Computed values

- amorphous InGaZnO4 with a low mass density of 5.24 g cm⁻³, Ga atom (neighbours O at 1.78 and 1.91 Å; H at 1.71 Å; nearest metal Ga at 2.96 Å; 1.69 Å from the defect) with the most spin in its sphere at an O vacancy holding one H (charge 0; as H on metal; the missing O was bonded to 2 Ga and 1 Zn; nearest metals Ga at 1.7 Å, Ga at 1.8 Å, Zn at 3.1 Å, Zn at 3.4 Å and In at 3.8 Å): LAK on r2SCAN geometries (remark: a learned potential made the glass; this form is never the stable one in HSE06) site-projected s spin magnetisation (PAW sphere) 0.101 electrons, on-site p spin magnetisation within the PAW radius 0.109 electrons, atomic d spin population ρ_d within the PAW radius 0.006 electrons